Crystal & Space group & Functional & Magnitude of e²qQ/h at the Bi site [MHz] & Highest pure quadrupole resonance frequency of bismuth [MHz] \\
\hline
orthorhombic B1 Bi1 Zr3 & Cmcm, #63 & r2SCAN & 126 & 20.7 \\